Ca3In4O9 (C2/m), (11-1) surface; r²SCAN+rVV10; surface energy: 1.6 J/m2
NaSi2(AsO4)3 (R-3); r²SCAN+rVV10; energy of formation: -1.9 eV/atom
AlB2-type GdB2, (11-22) surface plane; r2SCAN meta-GGA; work function: 2.9 eV
LuBiO4 (P4/nbm); HSE06+D3; computed least direct gap: 2.45 eV; computed band gap with spin-orbit coupling: 2.43 eV; density: 10.10 g/cm³; energy above competing phases: -10 meV/atom
MnCoSi2 (P21, no. 4), (10-2) surface plane; r2SCAN meta-GGA; surface energy: 1.8 J/m2
Bi13Te12Se4Cl8 (R-3m, no. 166); r²SCAN+rVV10; volume: 33 Å³/atom
Zr2O3I2 (C2/m); HSE06 hybrid DFT; computed band gap: 2.2 eV
Y2NiSi3 (P6/mmm, no. 191); r2SCAN meta-GGA; mean energy of a set of vacancies: 2.23 eV
BaMoS4 (C2/m, no. 12); vdW-DF3-opt2; volume: 27 Å³/atom
Al6Mo8ReN18 (Amm2, no. 38); r2SCAN meta-GGA; volume: 10 Å³/atom
AlVO3 (R-3, no. 148), double counting: following, kelvin: 1000, wavelength: 633; r²SCAN+DMFT at 1000 K with a U on the anions, paramagnetic, at long wavelengths; long-wave refractive index by DMFT: 1.94
CaAl2SiN4 (P21, no. 4); r2SCAN meta-GGA; bulk modulus: 176 GPa
Nb6Co3NiSi2 (R-3m); r2SCAN meta-GGA; volume: 14 Å³/atom
NaInSe2 (R-3m, no. 166); r²SCAN+rVV10; energy of formation: -1.0 eV/atom
spinel ZnCo2S4; HSE06 hybrid DFT; computed band gap: 1.7 eV
chalcopyrite InGaAs2, (102) surface plane; r2SCAN meta-GGA; surface energy: 0.6 J/m2